Simulation summary

According to r2SCAN meta-GGA, AlB2-type ZrB2 (space group P6/mmm) has a DOS near E_F (about ±0.2 eV) of 0.097 states/eV per atom.

According to RPBE, K (space group Im-3m) has a DOS near E_F (about ±0.2 eV) of 0.737 states/eV per atom and an average band velocity magnitude at E_F of 8.397 10⁵ m/s.

At the DFT (PBEsol) level, the NiVHfSi2(100) surface (space group I-4m2) (5.6 Å thick film) shows a DOS near E_F (about ±0.2 eV) of 1.028 states/eV per atom.

According to DFT (PBE), hexagonal diamond Sn (remark: doubtful) has a DOS near E_F (about ±0.2 eV) of 0.042 states/eV per atom.

According to optB86b-vdW, 1T-VTe2 has a DOS near E_F (about ±0.2 eV) of 0.718 states/eV per atom, an average band velocity magnitude at E_F of 3.159 10⁵ m/s, a degree of spin polarisation around E_F of -1.77 % and a highest spin moment of any atom of 0.626 μ_B.

At the vdW-DF-C09 level, RuCo2 (space group P-3m1) shows a DOS near E_F (about ±0.2 eV) of 1.526 states/eV per atom, an average band velocity magnitude at E_F of 3.133 10⁵ m/s, a degree of spin polarisation around E_F of -23.57 % and a highest spin moment of any atom of 1.374 μ_B.

According to DFT (PBE), Sn2TiSSe5 (space group Cm) has a DOS near E_F (about ±0.2 eV) of 0.285 states/eV per atom.

According to DFT (PBE), Ta2NbGe6 (space group C222) has a DOS near E_F (about ±0.2 eV) of 0.392 states/eV per atom.